First-principles data

We ran HSE06 on orthorhombic CdInSbTe (#31) (carriers: holes) and found that its minimum effective mass of holes over all directions at the HSE06 level is 0.18 m₀, its largest eigenvalue of the HSE06 hole effective mass tensor is 0.79 m₀, its assured hole density-of-states effective mass (HSE06) is 0.34 m₀, its Nv*K* for holes (HSE06) is 1.1, its assured p-type complexity factor at the HSE06 level is 1.1 and its min[E_VB1(k) − E_VB2(k)] for the top two valence bands near the VBM (HSE06) is 0.08 eV.

We ran HSE06 on orthorhombic Cd3BeS4 (#31) (carriers: holes) and found that its minimum effective mass of holes over all directions at the HSE06 level is 0.54 m₀, its largest eigenvalue of the HSE06 hole effective mass tensor is 1.60 m₀, its assured hole density-of-states effective mass (HSE06) is 0.95 m₀, its Nv*K* for holes (HSE06) is 1.1, its assured p-type complexity factor at the HSE06 level is 1.1 and its min[E_VB1(k) − E_VB2(k)] for the top two valence bands near the VBM (HSE06) is 0.05 eV.

We ran HSE06 on orthorhombic AgZnInTe3 (#20) (carriers: holes) and found that its minimum effective mass of holes over all directions at the HSE06 level is 0.40 m₀, its largest eigenvalue of the HSE06 hole effective mass tensor is 0.52 m₀, its assured hole density-of-states effective mass (HSE06) is 0.46 m₀, its Nv*K* for holes (HSE06) is 1.0, its assured p-type complexity factor at the HSE06 level is 1.0 and its min[E_VB1(k) − E_VB2(k)] for the top two valence bands near the VBM (HSE06) is 0.03 eV.

We ran HSE06 on AgCdInS3 (Cc) (carriers: holes) and found that its minimum effective mass of holes over all directions at the HSE06 level is 0.93 m₀, its largest eigenvalue of the HSE06 hole effective mass tensor is 3.08 m₀, its assured hole density-of-states effective mass (HSE06) is 1.53 m₀, its Nv*K* for holes (HSE06) is 1.2, its assured p-type complexity factor at the HSE06 level is 1.2 and its min[E_VB1(k) − E_VB2(k)] for the top two valence bands near the VBM (HSE06) is 0.03 eV.

When Ag2HgSnSe2S2 (Pc) (carriers: holes) is calculated with HSE06, the minimum effective mass of holes over all directions at the HSE06 level is 0.88 m₀, the largest eigenvalue of the HSE06 hole effective mass tensor is 1.30 m₀, the assured hole density-of-states effective mass (HSE06) is 0.97 m₀, the Nv*K* for holes (HSE06) is 0.9, the assured p-type complexity factor at the HSE06 level is 0.9 and the min[E_VB1(k) − E_VB2(k)] for the top two valence bands near the VBM (HSE06) is 0.04 eV.

When tetragonal TlCu15Zn8Ge8S32 (#81) (carriers: holes) is calculated with HSE06, the minimum effective mass of holes over all directions at the HSE06 level is 2.38 m₀, the largest eigenvalue of the HSE06 hole effective mass tensor is 4.62 m₀, the assured hole density-of-states effective mass (HSE06) is 3.13 m₀, the Nv*K* for holes (HSE06) is 1.2, the assured p-type complexity factor at the HSE06 level is 0.8 and the min[E_VB1(k) − E_VB2(k)] for the top two valence bands near the VBM (HSE06) is 0.59 eV.

We ran HSE06 on monoclinic Cd2ZnSe3 (#9) (carriers: holes) and found that its minimum effective mass of holes over all directions at the HSE06 level is 0.67 m₀, its largest eigenvalue of the HSE06 hole effective mass tensor is 0.71 m₀, its assured hole density-of-states effective mass (HSE06) is 0.92 m₀, its Nv*K* for holes (HSE06) is 1.5, its assured p-type complexity factor at the HSE06 level is 1.5 and its min[E_VB1(k) − E_VB2(k)] for the top two valence bands near the VBM (HSE06) is 0.01 eV.

We ran HSE06 on monoclinic Cu2ZnSnTe2Se2 (#5) (carriers: holes) and found that its minimum effective mass of holes over all directions at the HSE06 level is 0.20 m₀, its largest eigenvalue of the HSE06 hole effective mass tensor is 0.95 m₀, its assured hole density-of-states effective mass (HSE06) is 0.38 m₀, its Nv*K* for holes (HSE06) is 1.0, its assured p-type complexity factor at the HSE06 level is 1.0 and its min[E_VB1(k) − E_VB2(k)] for the top two valence bands near the VBM (HSE06) is 0.05 eV.

We ran HSE06 on Ga5As3Te3 (Cm) (carriers: holes) and found that its minimum effective mass of holes over all directions at the HSE06 level is 0.13 m₀, its largest eigenvalue of the HSE06 hole effective mass tensor is 0.88 m₀, its assured hole density-of-states effective mass (HSE06) is 0.35 m₀, its Nv*K* for holes (HSE06) is 1.4, its assured p-type complexity factor at the HSE06 level is 1.4 and its min[E_VB1(k) − E_VB2(k)] for the top two valence bands near the VBM (HSE06) is 0.17 eV.

When pyrite-type CdS2 (Pa-3) (carriers: holes) is calculated with HSE06, the minimum effective mass of holes over all directions at the HSE06 level is 0.55 m₀, the largest eigenvalue of the HSE06 hole effective mass tensor is 0.55 m₀, the assured hole density-of-states effective mass (HSE06) is 1.45 m₀, the Nv*K* for holes (HSE06) is 4.3, the assured p-type complexity factor at the HSE06 level is 4.3 and the min[E_VB1(k) − E_VB2(k)] for the top two valence bands near the VBM (HSE06) is 0.00 eV.

When AgCd2InS4 (Pmn21) (carriers: holes) is calculated with HSE06, the minimum effective mass of holes over all directions at the HSE06 level is 0.95 m₀, the largest eigenvalue of the HSE06 hole effective mass tensor is 1.67 m₀, the assured hole density-of-states effective mass (HSE06) is 1.53 m₀, the Nv*K* for holes (HSE06) is 1.3, the assured p-type complexity factor at the HSE06 level is 1.3 and the min[E_VB1(k) − E_VB2(k)] for the top two valence bands near the VBM (HSE06) is 0.02 eV.

We ran HSE06 on monoclinic Cu2In2SeS3 (#5) (carriers: holes) and found that its minimum effective mass of holes over all directions at the HSE06 level is 0.79 m₀, its largest eigenvalue of the HSE06 hole effective mass tensor is 1.00 m₀, its HSE06 density-of-states hole mass mdh is 1.46 m₀, its assured hole density-of-states effective mass (HSE06) is 1.46 m₀, its Nv*K* for holes (HSE06) is 2.1 and its assured p-type complexity factor at the HSE06 level is 2.1.

We ran HSE06 on In5As3Se3 (Cm) (carriers: holes) and found that its minimum effective mass of holes over all directions at the HSE06 level is 0.24 m₀, its largest eigenvalue of the HSE06 hole effective mass tensor is 2.09 m₀, its assured hole density-of-states effective mass (HSE06) is 0.48 m₀, its Nv*K* for holes (HSE06) is 1.4, its assured p-type complexity factor at the HSE06 level is 1.4 and its min[E_VB1(k) − E_VB2(k)] for the top two valence bands near the VBM (HSE06) is 0.08 eV.

We ran HSE06 on rhombohedral ZnBeS2 (#160) (carriers: holes) and found that its minimum effective mass of holes over all directions at the HSE06 level is 0.60 m₀, its largest eigenvalue of the HSE06 hole effective mass tensor is 2.06 m₀, its assured hole density-of-states effective mass (HSE06) is 0.97 m₀, its Nv*K* for holes (HSE06) is 1.4, its assured p-type complexity factor at the HSE06 level is 1.4 and its min[E_VB1(k) − E_VB2(k)] for the top two valence bands near the VBM (HSE06) is 0.05 eV.

When orthorhombic ZnGa2GeN4 (#31) (carriers: holes) is calculated with HSE06, the minimum effective mass of holes over all directions at the HSE06 level is 1.19 m₀, the largest eigenvalue of the HSE06 hole effective mass tensor is 1.65 m₀, the assured hole density-of-states effective mass (HSE06) is 2.01 m₀, the Nv*K* for holes (HSE06) is 1.7, the assured p-type complexity factor at the HSE06 level is 1.7 and the min[E_VB1(k) − E_VB2(k)] for the top two valence bands near the VBM (HSE06) is 0.02 eV.

When CdBe2Se3 (Cmc21) (carriers: holes) is calculated with HSE06, the minimum effective mass of holes over all directions at the HSE06 level is 0.51 m₀, the largest eigenvalue of the HSE06 hole effective mass tensor is 1.21 m₀, the assured hole density-of-states effective mass (HSE06) is 0.63 m₀, the Nv*K* for holes (HSE06) is 0.9, the assured p-type complexity factor at the HSE06 level is 0.9 and the min[E_VB1(k) − E_VB2(k)] for the top two valence bands near the VBM (HSE06) is 0.06 eV.

We ran HSE06 on GaAl2N3 (Cm) (carriers: holes) and found that its minimum effective mass of holes over all directions at the HSE06 level is 1.40 m₀, its largest eigenvalue of the HSE06 hole effective mass tensor is 2.95 m₀, its assured hole density-of-states effective mass (HSE06) is 2.55 m₀, its Nv*K* for holes (HSE06) is 1.7, its assured p-type complexity factor at the HSE06 level is 1.7 and its min[E_VB1(k) − E_VB2(k)] for the top two valence bands near the VBM (HSE06) is 0.01 eV.

When 2H-WS2 (carriers: holes) is calculated with HSE06, the minimum effective mass of holes over all directions at the HSE06 level is 0.59 m₀, the largest eigenvalue of the HSE06 hole effective mass tensor is 0.71 m₀, the assured hole density-of-states effective mass (HSE06) is 0.62 m₀, the Nv*K* for holes (HSE06) is 1.0, the assured p-type complexity factor at the HSE06 level is 1.0 and the min[E_VB1(k) − E_VB2(k)] for the top two valence bands near the VBM (HSE06) is 0.68 eV.